Calculated properties

a Ga vacancy with added 3 H near the interface of pseudomorphic Al0.25Ga0.75N on GaN(0001), 4.2 Å into the Al0.25Ga0.75N from interface 1, the Ga face, (0001), of GaN against Al0.25Ga0.75N | HSE (remark: one site in one model; a broken-symmetry spin state; not checked against measurements) | binding energy (positive if bound) relative to 3 free H atoms (charge +1 before and after) 13.99 eV
Ga vacancy-3H complex in the near-interface region of Al2O3 on GaN(0001), 0.8 Å inside GaN from interface 1, Al2O3/GaN on the (0001) Ga face | HSE (remark: one site in one model; the defect moves or rebonds away from this site; includes a wider rearrangement of the stack; an unsure charge correction; its depth differs with its charge; not checked against measurements) | binding energy (positive if bound) relative to 3 free H atoms (Fermi level at the VBM of GaN) 12.01 eV
near-interface Si vacancy bearing 3 H atoms in the Si4O5N2/Si(001) stack, 3.4 Å deep in Si, measured from interface 1 | r²SCAN (remark: one site in one model; a nearby site is lower; a lower state of another sort isn't counted; a broken-symmetry spin state; not checked against measurements) | binding energy (positive if bound) relative to 3 free H atoms (charge 0 before and after) 9.58 eV | binding energy (positive if bound) relative to 3 free H atoms (Fermi level at the VBM of Si) 9.58 eV | binding energy (positive if bound) relative to 3 free H atoms (Fermi level at mid-gap of Si) 9.58 eV